## Zn4SSeTe2 (space group Cm), -1.5% uniaxial strain along [010]
r²SCAN results
ΔE vs. the undeformed cell: 1.347 meV per atom
uniaxial normal stress (compression negative): -1.175 GPa

## GaAlN2 (space group R3m), +0.8% biaxial strain in the (0001) plane
PBEsol results
ΔE vs. the undeformed cell: 1.991 meV per atom
mean in-plane stress σ_∥ (positive = tensile): 3.602 GPa

## tetragonal lead(II) titanate, +1.5% uniaxial strain along [110]
SevenNet-l3i5+D3(BJ) (machine-learned potential) results
ΔE vs. the undeformed cell: 1.371 meV per atom
uniaxial normal stress (compression negative): 2.359 GPa

## CaBiS2Br (space group C2/m), +2% biaxial strain in the (010) plane
PBEsol results
ΔE vs. the undeformed cell: 3.952 meV per atom
mean in-plane stress σ_∥ (positive = tensile): 1.142 GPa

## Al2BP2As (space group I-4m2), +2% uniaxial strain along [100]
PBEsol results
ΔE vs. the undeformed cell: 3.166 meV per atom
uniaxial normal stress (compression negative): 2.804 GPa

## Ti2Ge5C7 (space group R3m), -1.2% biaxial strain in the (0001) plane
PET-OMat-S (machine-learned potential) results
ΔE vs. the undeformed cell: 4.145 meV per atom
mean in-plane stress σ_∥ (positive = tensile): -4.622 GPa

## Ni2ZrP2 (space group I4/mmm), -1% biaxial strain in the (100) plane
CHGNet 0.3.0 (machine-learned potential) results
ΔE vs. the undeformed cell: 1.402 meV per atom
mean in-plane stress σ_∥ (positive = tensile): -1.819 GPa

## GaIn3As4 (space group P-4m2), -0.75% biaxial strain in the (110) plane
PET-OMAD-S (machine-learned potential) results
ΔE vs. the undeformed cell: 0.740 meV per atom
mean in-plane stress σ_∥ (positive = tensile): -0.574 GPa

## Ca4AsP11 (space group P1), +1% biaxial strain in the (100) plane
PBEsol results
ΔE vs. the undeformed cell: 0.900 meV per atom
mean in-plane stress σ_∥ (positive = tensile): 0.672 GPa

## Cd6SeS3Te2 (space group C2), +1.2% shear strain between [100] and [010]
PET-OMAD-S+D3(BJ) (machine-learned potential) results
ΔE vs. the undeformed cell: 0.247 meV per atom
shear stress τ: 0.227 GPa

## GaAl6P4As3 (space group R3m), +2% biaxial strain in the (11-20) plane
r²SCAN results
ΔE vs. the undeformed cell: 9.357 meV per atom
mean in-plane stress σ_∥ (positive = tensile): 3.418 GPa

## MnFe2Si (space group Fm-3m), +0.8% biaxial strain in the (110) plane
HSE06 results
remark: doubtful
ΔE vs. the undeformed cell: -84.37 meV per atom
mean in-plane stress σ_∥ (positive = tensile): -8.274 GPa